Formula	Space group	Theory	Hole DOS effective mass (G0W0) [mₑ]
cubic perovskite lead hafnate	-	G₀W₀@r2SCAN, with spin-orbit coupling where it matters, at 300 K	2.89
Ag2BeSnS4	I-42m	G₀W₀@r2SCAN, with spin-orbit coupling where it matters, at 300 K	1.40
tetragonal Cs5Te3	I4/m	G₀W₀@r2SCAN, with spin-orbit coupling where it matters, at 300 K	6.13
tetragonal ZrGeO4 (zirconium germanate)	I41/a	G₀W₀@r2SCAN, with spin-orbit coupling where it matters, at 300 K	7.54